Simulation summary

Formula  Symmetry  System  Functional  Remark  Result
Nb3WMo2  Cm  -  DFT-r2SCAN  -  shortest nearest-neighbor distance 2.735 Å
In2SbSe  P4/mmm  Bi substituting for In (next to 2 Sb and 4 Se), 1 in 16  DFT-r2SCAN  -  a 4.243 Å; lattice parameter c 5.966 Å; average bond length at the dopant site (6 nearest neighbors) 3.012 Å; volume change per atom 1.250 %
β1-trinickel silicide  -  (311)-oriented surface, 6.3 Å film  r²SCAN+rVV10  -  vacuum work function 4.83 eV
zinc-blende AlAs  F-43m  Sn substituting for Al, 1 in 16  DFT-r2SCAN  -  a 5.710 Å; average bond length at the dopant site (4 nearest neighbors) 2.672 Å; volume change per atom 1.802 %
Ni2Pt7  P-31m  (11-20)-oriented surface, 9.4 Å film  EAM (force field)  -  surface energy γ 2.52 J m⁻²
ordered Ba1.5Ca0.5Mg  P4/mmm  (101)-oriented surface, 8.2 Å film  DFT-r2SCAN  -  vacuum work function 2.56 eV
InSb2Zr  Amm2  Y_Zr, 1 in 6  PET-MAD-S 1.6 (machine-learned potential)  -  substitution energy E_sub -0.90 eV
Zr3RuLi2  P4/mmm  -  PBEsol+DMFT  -  computed band gap 0.00 eV
AlCo2Ga3Hf4Ir4Ni2  Fmm2  -  MACE-MPA-0 (machine-learned potential)  doubtful: it relaxed to a cell whose proportions differ from the given one's by over 8%  bulk modulus K 198 GPa
TiAl3-type Pd3V  -  Ta_V, 1 in 8  TASK  -  DOS within ~0.4 eV of EF 0.833 states/eV per atom; DOS spin polarization near EF 45.09 %; maximum local spin moment 2.272 μ_B
Hf2Co4Ga3  C2/m  (010) surface, 4.3 Å film  PET-OMat-S (machine-learned potential)  -  surface energy γ 1.41 J m⁻²
Ge2Si  Cm  Ga_Si (site 2 of 4), 6.25% Ga  DFT-r2SCAN  -  a 20.48 Å; cell parameter along the b axis 3.932 Å; lattice parameter c 6.506 Å; average bond length at the dopant site (4 nearest neighbors) 2.413 Å; volume change per atom 0.181 %